ordered CaIn$_{1.2}$Al$_{1.8}$ [#166] / r2SCAN / formation enthalpy: -0.21 eV/atom